Computed values

Al3PAs2 in Pmm2, no. 25 by GFN1-xTB (tight binding) → volume 21.5 Å³ per atom
TiRh7 in Fm-3m, no. 225 by r²SCAN+rVV10 → volume 13.7 Å³ per atom
SrSiP2 in I-42d, no. 122 by HISS → volume 22.8 Å³ per atom
Fe2PtPd in P4/mmm, +2.4% biaxial strain in the (001) plane by HISS (remark: doubtful: it relaxed to a cell whose proportions differ from the given one's by over 8%) → volume 15.0 Å³ per atom
YTiIrZn in F-43m, no. 216 by MACE-MPA-0 (machine-learned potential) → volume 18.3 Å³ per atom
Pt6Si3Ge in C2/m by r2SCAN meta-GGA → volume 15.3 Å³ per atom
CuTi2As3 in P-4m2 by r2SCAN meta-GGA → volume 16.1 Å³ per atom
Ba2GaAl in R3m, +4.5% biaxial strain in the (0001) plane by mBEEF → volume 44.3 Å³ per atom